ordered In0.2Al0.8P (R3m), under an applied pressure of 1.5 GPa | r2SCAN | min. optical phonon freq. at Γ (imag. as negative) 54.04 cm-1
HfZr4S3Se7 (P3m1) | rVV10 | min. optical phonon freq. at Γ (imag. as negative) 13.50 cm-1
ordered In0.6Al0.4P0.6As0.4 (Imm2), -2% (001) biaxial strain | HSE06 | min. optical phonon freq. at Γ (imag. as negative) 48.22 cm-1
AgAl2O3Cl (Cm) | HSE12 | min. optical phonon freq. at Γ (imag. as negative) 35.88 cm-1
In3SbSe2 (I4/mmm), [110] axis strained uniaxially by +1.6% | PBEsol | min. optical phonon freq. at Γ (imag. as negative) 16.23 cm-1
ordered Sn0.25Si0.75 (P-3m1) | PBEsol | min. optical phonon freq. at Γ (imag. as negative) 45.17 cm-1 | average κ_L at 300 K 39.28 W m⁻¹ K⁻¹ | κ_L (⊥ c, 300 K) 45.40 W m⁻¹ K⁻¹ | c-axis component of the lattice thermal conductivity tensor at 300 K 27.04 W m⁻¹ K⁻¹ | orientation-averaged phonon thermal conductivity at 300 K for isotopically pure material 43.24 W m⁻¹ K⁻¹
wurtzite CdO, +3% (10-10) biaxial strain | PBEsol | min. optical phonon freq. at Γ (imag. as negative) 50.73 cm-1
AsSI (P21/m) | r²SCAN+D3(BJ) | min. optical phonon freq. at Γ (imag. as negative) -45.78 cm-1